compound	symmetry	method	field gradient Vzz (Ge) [×10²¹ V/m²]	field gradient's asymmetry (Ge)	quadrupole coupling size (Ge) [MHz]	highest NQR line (Ge) [MHz]
Mn3Fe2Ge3	P63/mcm, no. 193	r2SCAN meta-GGA	7.85	0.20	37.2	6.18